- free-standing (101) slab of tetragonal (P42/nmc) HfO$_{2}$ with 6 cation layers, 2 adsorbed H$_{2}$O per face per 45 Å² surface unit cell, indices based on a 3.6 × 3.6 × 5.2 Å unit cell: r2SCAN on r2SCAN+rVV10 geometries (remark: not checked against measurements; it may have no barrier to the lower form; only metastable) E$_{rel}$ w.r.t. monoclinic P21/c bulk and H$_{2}$O(g) at 0 K 204.5 meV per cation